Calculations on orthorhombic Ca<sub>3</sub>PbSn<sub>2</sub> [Cmcm, #63] with DFT-r2SCAN yield a transmittance of daylight through a film 10 nm thick of 22 %.
With DFT-r2SCAN, we obtain for CaGa4 [I4/mmm] a transmittance of daylight through a film 10 nm thick of 13 %, a contrast of the reflectance between polarisations at 555 nm of 1 points and a ratio of the second-greatest to the greatest of the three principal plasma energies of 1.